Formula & Case & Method & Remark & Leaving-group distance d(Al–O_lg) at the attacked Al [Å] & Internuclear distance r between the attacked aluminum and the bromine of the attacking molecule [Å] & Br–H distance (Br from the molecule, H the transferred atom) [Å] & r(leaving O···transferred H) [Å] \\
\hline
amorphous Al$_3$O$_3$N network & reaction Al-O + HBr → Al-Br + H-O of one molecule with one Al-O bond, at one 1.76 Å bond picked as typical, with the attacked Al bonded to 2 O and 2 N, and the leaving O to 3 Al at angles of 93° and 137° to the bond, in the product & r2SCAN+rVV10 & a learned potential made the glass; other bonds change too; the attacked bond doesn't fully break & 1.93 & 2.72 & 3.05 & 0.99 \\